DFT results

r2SCAN meta-GGA run on tetragonal Fe2 Pr1 Si2 (I4/mmm, No. 139) finished: plasma energy ħω_p = 3.87 eV, root-mean-square Fermi velocity = 5.81 ×10⁵ m/s, ρ·λ = 21.5 ×10⁻¹⁶ Ω m², ω_p,min = 3.52 eV, max. plasma freq. = 4.48 eV, resistivity scaling figure of merit ρλ for the best axis = 18.2 ×10⁻¹⁶ Ω m²
r2SCAN meta-GGA run on rhombohedral O1 P3 S4 Sc8 (R-3m, No. 166) finished: plasma energy ħω_p = 3.74 eV, root-mean-square Fermi velocity = 4.85 ×10⁵ m/s, ρ·λ = 18.4 ×10⁻¹⁶ Ω m², ω_p,min = 3.27 eV, max. plasma freq. = 3.96 eV, resistivity scaling figure of merit ρλ for the best axis = 16.7 ×10⁻¹⁶ Ω m²
r2SCAN meta-GGA run on rhombohedral K1 N2 Pu1 (R-3m, No. 166) finished: plasma energy ħω_p = 2.20 eV, root-mean-square Fermi velocity = 3.03 ×10⁵ m/s, ρ·λ = 37.1 ×10⁻¹⁶ Ω m², ω_p,min = 0.08 eV, max. plasma freq. = 2.69 eV, resistivity scaling figure of merit ρλ for the best axis = 24.7 ×10⁻¹⁶ Ω m²
r2SCAN meta-GGA run on hexagonal Ac1 Ba3 Ir2 O9 (P6_3/mmc, No. 194) finished: plasma energy ħω_p = 0.76 eV, root-mean-square Fermi velocity = 1.09 ×10⁵ m/s, ρ·λ = 98.5 ×10⁻¹⁶ Ω m², ω_p,min = 0.74 eV, max. plasma freq. = 0.79 eV, resistivity scaling figure of merit ρλ for the best axis = 90.8 ×10⁻¹⁶ Ω m²
r2SCAN meta-GGA run on HfNiRu2B (P4/mmm) finished: plasma energy ħω_p = 3.01 eV, root-mean-square Fermi velocity = 4.45 ×10⁵ m/s, ρ·λ = 26.0 ×10⁻¹⁶ Ω m², ω_p,min = 1.84 eV, max. plasma freq. = 3.45 eV, resistivity scaling figure of merit ρλ for the best axis = 20.2 ×10⁻¹⁶ Ω m²
r2SCAN meta-GGA run on Sc2IrAu (P4/mmm) finished: plasma energy ħω_p = 5.31 eV, root-mean-square Fermi velocity = 6.57 ×10⁵ m/s, ρ·λ = 12.0 ×10⁻¹⁶ Ω m², ω_p,min = 4.54 eV, max. plasma freq. = 6.58 eV, resistivity scaling figure of merit ρλ for the best axis = 7.90 ×10⁻¹⁶ Ω m²
r2SCAN+rVV10 run on Sr3Sb2O (Cmcm) finished: plasma energy ħω_p = 4.13 eV, root-mean-square Fermi velocity = 11.1 ×10⁵ m/s, ρ·λ = 32.0 ×10⁻¹⁶ Ω m², ω_p,min = 0.13 eV, max. plasma freq. = 5.81 eV, resistivity scaling figure of merit ρλ for the best axis = 15.7 ×10⁻¹⁶ Ω m²
r2SCAN meta-GGA run on tetragonal La2 Rh4 Sb3 Te1 (P-4m2, No. 115) finished: plasma energy ħω_p = 2.99 eV, root-mean-square Fermi velocity = 3.42 ×10⁵ m/s, ρ·λ = 21.1 ×10⁻¹⁶ Ω m², ω_p,min = 1.70 eV, max. plasma freq. = 3.46 eV, resistivity scaling figure of merit ρλ for the best axis = 16.3 ×10⁻¹⁶ Ω m²
r2SCAN+rVV10 run on orthorhombic Ge1 Se5 Sr2 Te1 (Cmc2_1, No. 36) finished: plasma energy ħω_p = 2.97 eV, root-mean-square Fermi velocity = 9.36 ×10⁵ m/s, ρ·λ = 52.5 ×10⁻¹⁶ Ω m², ω_p,min = 0.37 eV, max. plasma freq. = 5.11 eV, resistivity scaling figure of merit ρλ for the best axis = 17.8 ×10⁻¹⁶ Ω m²
r2SCAN meta-GGA run on monoclinic Ag1 Al2 Zn1 (P2/m, No. 10) finished: plasma energy ħω_p = 8.67 eV, root-mean-square Fermi velocity = 12.5 ×10⁵ m/s, ρ·λ = 8.49 ×10⁻¹⁶ Ω m², ω_p,min = 7.26 eV, max. plasma freq. = 9.31 eV, resistivity scaling figure of merit ρλ for the best axis = 7.52 ×10⁻¹⁶ Ω m²
r2SCAN meta-GGA run on CaMn4Se8 (R-3m) finished: plasma energy ħω_p = 1.58 eV, root-mean-square Fermi velocity = 2.08 ×10⁵ m/s, ρ·λ = 46.5 ×10⁻¹⁶ Ω m², ω_p,min = 1.18 eV, max. plasma freq. = 1.75 eV, resistivity scaling figure of merit ρλ for the best axis = 40.0 ×10⁻¹⁶ Ω m²
r2SCAN meta-GGA run on ScPd6Al (P4/mmm) finished: plasma energy ħω_p = 4.14 eV, root-mean-square Fermi velocity = 3.69 ×10⁵ m/s, ρ·λ = 12.7 ×10⁻¹⁶ Ω m², ω_p,min = 3.95 eV, max. plasma freq. = 4.23 eV, resistivity scaling figure of merit ρλ for the best axis = 12.5 ×10⁻¹⁶ Ω m²
r2SCAN meta-GGA run on cubic Hf1 Pd1 Rh1 Sn1 (F-43m, No. 216) finished: plasma energy ħω_p = 3.98 eV, root-mean-square Fermi velocity = 4.47 ×10⁵ m/s, ρ·λ = 14.3 ×10⁻¹⁶ Ω m²
r2SCAN meta-GGA run on rhombohedral Mg2 Pt3 Sn2 (R3m, No. 160) finished: plasma energy ħω_p = 5.24 eV, root-mean-square Fermi velocity = 7.31 ×10⁵ m/s, ρ·λ = 14.4 ×10⁻¹⁶ Ω m², ω_p,min = 4.69 eV, max. plasma freq. = 5.50 eV, resistivity scaling figure of merit ρλ for the best axis = 13.7 ×10⁻¹⁶ Ω m²
r2SCAN meta-GGA run on ScGa2Al (P4/mmm) finished: plasma energy ħω_p = 6.46 eV, root-mean-square Fermi velocity = 8.63 ×10⁵ m/s, ρ·λ = 11.4 ×10⁻¹⁶ Ω m², ω_p,min = 6.43 eV, max. plasma freq. = 6.48 eV, resistivity scaling figure of merit ρλ for the best axis = 11.2 ×10⁻¹⁶ Ω m²
r2SCAN meta-GGA run on Cr4RhPd (F-43m) finished: plasma energy ħω_p = 2.30 eV, root-mean-square Fermi velocity = 1.87 ×10⁵ m/s, ρ·λ = 19.0 ×10⁻¹⁶ Ω m²
r2SCAN meta-GGA run on tetragonal ordered CaPd2Sb1.5As0.5 (P-4m2, No. 115) finished: plasma energy ħω_p = 4.17 eV, root-mean-square Fermi velocity = 6.19 ×10⁵ m/s, ρ·λ = 18.8 ×10⁻¹⁶ Ω m², ω_p,min = 3.50 eV, max. plasma freq. = 4.47 eV, resistivity scaling figure of merit ρλ for the best axis = 16.1 ×10⁻¹⁶ Ω m²
r2SCAN meta-GGA run on orthorhombic N4 Ta2 Zr1 (Cmcm, No. 63) finished: plasma energy ħω_p = 3.42 eV, root-mean-square Fermi velocity = 3.29 ×10⁵ m/s, ρ·λ = 16.8 ×10⁻¹⁶ Ω m², ω_p,min = 2.54 eV, max. plasma freq. = 4.17 eV, resistivity scaling figure of merit ρλ for the best axis = 13.6 ×10⁻¹⁶ Ω m²
r2SCAN meta-GGA run on orthorhombic Mn5 V3 Zr4 (Amm2, No. 38) finished: plasma energy ħω_p = 2.00 eV, root-mean-square Fermi velocity = 1.91 ×10⁵ m/s, ρ·λ = 26.2 ×10⁻¹⁶ Ω m², ω_p,min = 1.76 eV, max. plasma freq. = 2.34 eV, resistivity scaling figure of merit ρλ for the best axis = 20.4 ×10⁻¹⁶ Ω m²
r2SCAN meta-GGA run on YbIn2P2 (R-3m) finished: plasma energy ħω_p = 0.81 eV, root-mean-square Fermi velocity = 3.33 ×10⁵ m/s, ρ·λ = 270 ×10⁻¹⁶ Ω m², ω_p,min = 0.69 eV, max. plasma freq. = 1.02 eV, resistivity scaling figure of merit ρλ for the best axis = 178 ×10⁻¹⁶ Ω m²
r2SCAN meta-GGA run on hexagonal Ir2 La3 Mg3 Pt1 (P-62m, No. 189) finished: plasma energy ħω_p = 2.56 eV, root-mean-square Fermi velocity = 3.51 ×10⁵ m/s, ρ·λ = 28.9 ×10⁻¹⁶ Ω m², ω_p,min = 2.13 eV, max. plasma freq. = 3.24 eV, resistivity scaling figure of merit ρλ for the best axis = 17.2 ×10⁻¹⁶ Ω m²
r2SCAN meta-GGA run on monoclinic Mn1 Nb1 Rh1 Se4 (Cm, No. 8) finished: plasma energy ħω_p = 1.45 eV, root-mean-square Fermi velocity = 2.53 ×10⁵ m/s, ρ·λ = 62.3 ×10⁻¹⁶ Ω m², ω_p,min = 0.92 eV, max. plasma freq. = 1.78 eV, resistivity scaling figure of merit ρλ for the best axis = 39.3 ×10⁻¹⁶ Ω m²
r2SCAN meta-GGA run on orthorhombic In1 O1 Sc3 (Imma, No. 74) finished: plasma energy ħω_p = 2.02 eV, root-mean-square Fermi velocity = 2.49 ×10⁵ m/s, ρ·λ = 32.0 ×10⁻¹⁶ Ω m², ω_p,min = 1.61 eV, max. plasma freq. = 2.27 eV, resistivity scaling figure of merit ρλ for the best axis = 27.0 ×10⁻¹⁶ Ω m²
r2SCAN meta-GGA run on tetragonal B2 Rh2 Sr1 (I4/mmm, No. 139) finished: plasma energy ħω_p = 2.34 eV, root-mean-square Fermi velocity = 5.21 ×10⁵ m/s, ρ·λ = 49.2 ×10⁻¹⁶ Ω m², ω_p,min = 1.78 eV, max. plasma freq. = 2.58 eV, resistivity scaling figure of merit ρλ for the best axis = 42.4 ×10⁻¹⁶ Ω m²